{"formula": "gas-phase oxidative addition RhCp(CO) + SiH2Cl2 → Rh(SiH2Cl)CpCl(CO)", "xc": "ωB97M-V//ωB97X-D3(BJ)", "remark": "this method missed its lab check on transition metals' reaction enthalpies", "H(products) − H(reactants) at 298 K [kJ mol⁻¹]": -146.2, "Gibbs free energy of reaction at 100 °C and 1 bar [kJ mol⁻¹]": -78.5, "Gibbs free energy of reaction at 200 °C and 1 bar [kJ mol⁻¹]": -59.6, "Gibbs free energy of reaction at 300 °C and 1 bar [kJ mol⁻¹]": -40.9, "Gibbs free energy of reaction at 400 °C and 1 bar [kJ mol⁻¹]": -22.1}
{"formula": "gas-phase reaction V(iPr)4 → VH(iPr)3 + propene", "xc": "r2SCAN-D4//PBE0-D3(BJ)", "remark": "not checked against measurements", "molar enthalpy of reaction, Δ_rH_m, at 298 K [kJ mol⁻¹]": 115.6}
{"formula": "InGaZnO4 (amorphous, low density, 5.53 g/cm³)", "case": "O atom (bonded to 2 Ga and 1 Zn; 3.13 Å from the defect) at interstitial H (charge +1; as a hydroxyl; nearest metals Zn at 2.3 Å, Zn at 2.4 Å, In at 2.5 Å, Ga at 2.7 Å and Ga at 3.4 Å)", "xc": "DFT-r2SCAN", "remark": "such values missed their lab check; a learned potential made the glass", "¹⁷O NMR quadrupolar coupling parameter C_Q [MHz]": 5.50, "EFG tensor asymmetry": 0.69}
{"formula": "LiNbO3-type lithium tantalate", "case": "tungsten interstitial (W_i)", "xc": "G0W0 from r2SCAN + r2SCAN relaxation energies", "remark": "a lower state may be missing; spin-orbit coupling matters here, and is left out; less sure for a partly filled d or f shell; the host's gap is unsure; not converged with the cell's size; not checked against measurements", "donor level (1+/0) above Ev [eV]": 4.69}
{"formula": "4H-SiC", "sg": "P63mc", "case": "interstitial Ag, net spin 0 μB at charge +1 and 1 μB at charge 0", "xc": "DFT-HSE06", "remark": "one charge is never the lowest (negative U); one vibration describes it poorly; from an extrapolated curve; such values missed their lab check", "Huang–Rhys factor S for relaxation in charge state 0 from the geometry of charge state +1": 60}
{"formula": "elementary step *RhF5 + *AlH3F → *RhHF5 + *AlH2F on the Rh(111) surface", "xc": "harmonic transition-state theory on RPBE//rev-vdW-DF2", "remark": "a bond is so stretched that an adsorbate may be little more than its pieces; a much lower path may exist; only an estimate, as no saddle converged; further bonds break past the saddle", "log10(k_rev/s⁻¹) at 300 °C, per site at unit coverages": 1.8}
{"formula": "an isolated pair of neutral Rb and W atoms", "case": "lowest electronic state found, head-on collision, by centre-of-mass energy", "xc": "scalar-relativistic CCSD(T)", "remark": "not checked against measurements; lacks spin-orbit coupling, which matters here; less sure, as one determinant describes the pair poorly", "minimum internuclear distance at a collision energy of 1 eV [Å]": 2.274}
{"formula": "orthorhombic Pca2_1 ZrO2 with La and Ti on 12.5% and 6.25% of the cation sites and compensating V_O on 3.12% of the O sites", "case": "fully relaxed Zr26La4Ti2O62 supercell, one special quasi-random structure", "xc": "DFT-HSE06", "remark": "not checked against measurements; the polar phase is strongly distorted", "theoretical band gap Eg (counting any defect levels) [eV]": 4.63}
{"formula": "W at the (10-13)[1-210] symmetric tilt grain boundary in hcp Ru", "case": "replacing Ru, 4.5 solute atoms per nm²", "xc": "LAK + Landauer transport", "remark": "the same calculation in r2SCAN missed its lab check on pure metals' clean boundaries; may not be converged", "ΔRA relative to the clean boundary [fΩ m²]": 0.104, "specific resistance (resistance × area) [fΩ m²]": 0.423, "average electron reflection coefficient [%]": 42.7, "specific Landauer conductance (per unit area) [×10¹⁵ S/m²]": 1.010}
{"formula": "bare (110) face of molybdenum", "case": "Mo(CO)6 adsorbed on a full inhibitor layer of methanethiol (bound by MeSH → CH3S* + ½ H2; 7.8 per nm²), less one molecule per cell,, cell footprint 1.54 nm²", "xc": "r2SCAN+rVV10", "minimum C(molecule)–H(inhibitor) distance [Å]": 2.62, "precursor Mo height above the top non-hydrogen atom of the undisturbed layer [Å]": 3.0, "net molecular charge in the adsorbed state (Bader partitioning) [e]": -0.14}
{"formula": "baddeleyite-type hafnia", "case": "indium–vacancy defect pair (In_Hf–V_O), charge +2, spin 1/2, on the O site with 3 Hf at a mean 2.08 Å, about C1 symmetry, nucleus: Hf with 7 O at 2.06 to 2.24 Å, 3.38 Å from the atom with the most spin", "xc": "DD-PBE0 on HSE06 geometries", "atomic spin population (Voronoi partitioning) [electrons]": -0.003}
{"formula": "NiCl2(10-14)", "case": "reaction Ni* + 2 Cl* + 2 N2H4(g) → Ni vacancy + NiCl2(N2H4)2(g) at a top Ni atom (originally bonded to 5 Cl), 1.44 nm² cell", "xc": "r2SCAN+rVV10", "remark": "not checked against measurements; another spin state is close in energy", "energy change of the overall reaction per etched atom [eV]": 0.52}
{"formula": "aqueous reaction with reactants CH3C(O)OOH and Si(SiH3)4 and products CH3COOH and Si(SiH3)3(OSiH3)", "case": "solutes in molecular (undissociated) form, 1 M in pure water, implicit solvation only", "xc": "ωB97M-V/SMD//B3LYP-D4", "remark": "checked against only a few measurements", "reaction Gibbs energy ΔrG at 25 °C [kJ mol⁻¹]": -468.3, "electronic reaction energy [kJ mol⁻¹]": -472.7}
{"formula": "orthorhombic Pca2_1 Hf0.5Zr0.5O2 with La and Ga on 3.12% and 3.12% of the cation sites and compensating V_O on 1.56% of the O sites", "case": "fully relaxed (zero stress), one Hf15Zr15LaGaO63 SQS realization, single ferroelectric domain, Voigt axes 1 ∥ long lattice vector and 3 ∥ P counted from fluorite", "xc": "DFT-PBEsol", "remark": "not checked against measurements", "d33 piezoelectric coefficient [pm/V]": -3.0, "d31 piezoelectric coefficient [pm/V]": -1.9, "d32 piezoelectric coefficient [pm/V]": -3.1, "d15 piezoelectric coefficient [pm/V]": -2.2, "d24 piezoelectric coefficient [pm/V]": 6.9, "substrate-clamped piezoelectric response d33,f along c [pm/V]": -4.62}
{"formula": "diamond cubic Si", "sg": "Fd-3m", "case": "interstitial N, in its lowest form at each charge", "xc": "DD-r2SCAN", "acceptor level (0/1-) above Ev [eV]": 0.81, "pressure dependence of the (0/-1) level above EV, d(ET − EV)/dP [meV/GPa]": 36, "pressure dependence of the (0/-1) level depth below EC, d(EC − ET)/dP [meV/GPa]": -53}
{"formula": "bare TiN(100) slab", "case": "reaction [C2H3O2]* + WCl5 → Cl* + [C2H3O2]WCl4* at a full inhibitor layer of acetic acid (bound by AcOH → C2H3O2* + ½ H2; 5.6 per nm²), 1.78 nm² periodic slab, gas held at 10 Pa", "xc": "transition-state theory on rev-vdW-DF2//r2SCAN+rVV10", "remark": "not checked against measurements; an unconfirmed saddle; each molecule is taken to wait as the bound ion; in the adsorbed product the ligand only bridges to the surface; the adsorbed precursor is ionized, so this holds only at about one per cell; the product can fall back, so it assumes a further step that takes 1 s; with estimated vibrations", "log10 of the site-normalised net rate (s⁻¹) at 250 °C, parallel reactions not considered": -12.2, "log10 of the site-normalised net rate (s⁻¹) at 400 °C, parallel reactions not considered": -12.8, "log10 of the site-normalised net rate (s⁻¹) at 550 °C, parallel reactions not considered": -13.2}
{"formula": "Al substituting for Co at the Σ11 (113)[1-10] symmetric tilt grain boundary in fluorite CoSi2", "case": "one solute atom per 0.94 nm²", "xc": "RPBE", "remark": "not checked against measurements; the fracture surfaces are metastable", "Rice-Wang ΔW_sep per solute, no solute migration to a better surface site after cleavage (< 0 embrittling) [eV]": -1.05}
{"formula": "non-crystalline In–Ga–Zn oxide with [In]:[Ga]:[Zn] = 1:2:1", "case": "Ga atom (bonded to 4 O; 3.19 Å from the defect) at an O vacancy (charge 0; the missing O was bonded to 1 In, 2 Ga and 1 Zn; nearest metals Ga at 1.6 Å, In at 1.6 Å, Zn at 1.9 Å, Ga at 3.2 Å and Ga at 3.2 Å)", "xc": "LAK on r2SCAN geometries", "remark": "such values missed their lab check; a learned potential made the glass; includes a lasting rearrangement of the glass", "⁷¹Ga quadrupolar coupling constant C_Q [MHz]": 20.1}
{"formula": "dissociative electron attachment to gas-phase SeOBr yielding Br⁻ and SeO", "xc": "ωB97M-V//ωB97X-D3(BJ)", "remark": "not checked against measurements", "thermochemical threshold at 0 K [eV]": -1.53}
{"formula": "excess Ru atom in non-crystalline Ru70Ta30", "case": "largest interstitial voids as initial sites, relaxed, arithmetic mean over sites", "xc": "RPBE on r2SCAN geometries", "remark": "not checked against measurements; a learned potential made the glass", "solution energy referenced to bulk Ru [eV]": 0.11}
{"formula": "5-layer stack of WSe2 in AbA CaC BcB AbA BaB stacking", "case": "stacking listed bottom to top, anions in uppercase", "xc": "r2SCAN+rVV10", "remark": "not checked against measurements", "ΔV (electrostatic potential averaged over atomic sites, layer 5 − layer 4, counted from the bottom) [mV]": -6.8, "Δne transferred upwards from layer 4 to layer 5 [×10¹² cm⁻²]": 0.11}
{"formula": "isolated slab with 8 metal-atom layers built from bulk ferroelectric Pca21 ZrO2 in the (011) orientation", "case": "polar axis ∥ c, double-sided HCl adsorption at 3 per 38 Å² per face", "xc": "PBEsol on r2SCAN+rVV10 geometries", "remark": "not checked against measurements; includes the effect of the field from its faces' net charge; it may have no barrier to the lower form; only metastable", "surface excess energy per unit area relative to the parent crystal and gaseous HCl at 0 K, averaged over both sides [J/m2]": -0.060, "relative energy (references: bulk monoclinic P21/c and free HCl, 0 K) [meV per cation]": 34.6}
{"formula": "thallium-doped germanium (Fd-3m) with a substitutional dopant concentration of 3.4×10²⁰ cm⁻³ (0.781 at.%)", "case": "neutral dopants arranged periodically, fixed undoped r2SCAN cell, without spin-orbit interaction, Ec evaluated at L", "xc": "LAK on r2SCAN geometries", "remark": "not checked against measurements", "hole Fermi energy (Ev − EF) with the acceptors replaced by host atoms and their holes compensated by jellium [eV]": 0.208}
{"formula": "niobium growth reaction NbF5(gas) + 5/3 SiH3CH3(gas) → Nb(solid) + 5/3 SiF3CH3(gas) + 5/2 H2(gas)", "xc": "ωB97M(2) with measured sublimation enthalpies", "remark": "the same calculation in ωB97M-V missed its lab check", "ΔHr at 298 K [eV]": -3.07}
{"formula": "a-InGaZnO (In:Ga:Zn = 5:1:3) with one O atom replaced by N", "case": "oxygen position formerly bound to one zinc (2.06 Å) and three indium atoms (2.09, 2.12, 2.46 Å)", "xc": "HSE06 (relaxed in HSE06)", "remark": "a learned potential made the glass; not checked against measurements, and a related check on crystals missed; the RPA puts such levels lower in energy; one site in one model", "transition level (1+/1-) below Ec [eV]": 0.59}
{"formula": "the aqueous cleavage of the Si-N bond of Si(OSiH3)2(OH)-NHSiH3 (a cluster model of silicon oxynitride) by water (helped by H3PO4)", "case": "3 further explicit waters, etchant at 1 mol/L, associative path", "xc": "r2SCAN-D4/SMD//B3LYP-D4", "remark": "this method missed its lab check; in ωB97M-V/SMD it lies below a neighboring minimum, so is no barrier from that side", "ΔG of TS2 vs. separated reactants (H transfer, 25 °C) [kJ mol⁻¹]": 26.7, "relative Gibbs energy of TS3 (Si-N scission, 25 °C, separated reactants = 0) [kJ mol⁻¹]": 25.1}
{"formula": "aqueous cleavage of the Si-O bond of Si(OH)3-OH by HF with acetic acid", "case": "explicit solvation by 3 extra waters, 1 molar etchant in preassociated form, associative channel", "xc": "ωB97M-V/SMD//B3LYP-D4", "remark": "this method missed its lab check", "Δ‡G at 25 °C (greatest increase from the reactants or any preceding local minimum) [kJ mol⁻¹]": 48.8, "log10 of the Eyring rate constant per bond (s⁻¹) at 25 °C and 1 M preassociated etchant": 4.2}
{"formula": "single adatom of Al at a step of type A (square microfacet) on Pt(111)", "xc": "transition-state theory on RPBE with PBEsol's prefactor", "remark": "the same calculation in r2SCAN+rVV10 missed its lab check on barriers; the prefactor is assumed, and may be tenfold off", "interlayer mass-transport rate per path, exchange mechanism, downward, at 25 °C [s⁻¹]": 7.2e+09, "interlayer mass-transport rate per path, exchange mechanism, downward, at 100 °C [s⁻¹]": 2.6e+10, "interlayer mass-transport rate per path, exchange mechanism, downward, at 250 °C [s⁻¹]": 1.1e+11}
{"formula": "bare (110) face of tungsten", "case": "MoCl5 adsorbed on a full inhibitor layer of benzaldehyde (bound by benzaldehyde → C7H5O* + ½ H2; 2.0 per nm²), less one molecule per cell,, cell footprint 1.48 nm²", "xc": "rev-vdW-DF2//r2SCAN+rVV10", "remark": "not checked against measurements", "E_ads of the molecule (negative = bound) [eV]": -6.18}
{"formula": "Al3Sc", "sg": "Pm-3m", "case": "Pd migration by the vacancy mechanism, on Al's site, paired with a vacancy of Al, rich limits set by the pure elements or spontaneous vacancies, ignoring other compounds", "xc": "DFT-r2SCAN", "remark": "this method missed its lab check; diffusion in real samples may be far faster", "Q with thermal equilibrium vacancies (Al-rich limit) [eV]": 2.91, "Q with thermal equilibrium vacancies (Sc-rich limit) [eV]": 2.26}
{"formula": "antimony-doped SnO2 (P42/mnm) with [Sb_Sn] = 8.6×10²⁰ cm⁻³ (3.12% of that sublattice)", "case": "periodic charge-neutral doping, pristine r2SCAN lattice constants, SOC not included", "xc": "DFT-r2SCAN", "remark": "the same calculation in HSE06 missed its lab check", "theoretical band gap change of the undoped host at the same electron concentration in a jellium background [eV]": -0.005, "blue shift of the absorption edge of the undoped host at the same electron concentration in jellium [eV]": 1.276, "optical mass m_opt with the donors replaced by host atoms and jellium at the same free-electron count [m0]": 0.376, "bare free-carrier plasmon energy of the impurity-free host with the same number of added electrons in jellium [eV]": 1.78}
{"formula": "cyclo[CH2CH2CHCHCH2CHCHCH]* + * → cyclo[CH2CHCHCH2CHCHCHCH]* + H* over Cu(111)", "xc": "harmonic transition-state theory on r2SCAN+rVV10//rev-vdW-DF2", "remark": "the same calculation in rev-vdW-DF2 missed its lab check on barriers", "log10(kf/s⁻¹) at 200 °C": 6.7, "log10(kf/s⁻¹) at 300 °C": 7.8, "log10(kf/s⁻¹) at 400 °C": 8.6, "log10(k_rev/s⁻¹) at 300 °C, per site at unit coverages": 7.6}